Simulation summary

r2SCAN gives HgPbS2 (P-4m2) (at 2 GPa) (remark: without LO-TO splitting) a top zone-centre optical mode of 266 cm^-1. PBEsol+D3(BJ) gives BTe (Fmm2) (remark: without LO-TO splitting) a top zone-centre optical mode of 973 cm^-1. r2SCAN gives trigonal HfMoTiC₃ (P3m1) (remark: without LO-TO splitting) a top zone-centre optical mode of 726 cm^-1. EAM (force field) predicts that tetragonal CoTa₂ (I4/mcm) (+2% biaxial strain in the (110) plane) (remark: without LO-TO splitting) has a top zone-centre optical mode of 284 cm^-1.